With r2SCAN+U, we obtain for MgMn₂(PO₄)₂ (C2/c, #15) an electron effective mass along a direction 5° from the reciprocal axis c* of 0.53 m₀ and a m_e* perpendicular to that axis of 0.52 m₀.
Calculations on FrBiMnCl₆ (P312, #149) with r2SCAN+U+rVV10 yield a m_e* in the ab plane of 1.2 m₀ and an electron effective mass along c of 3.3 m₀.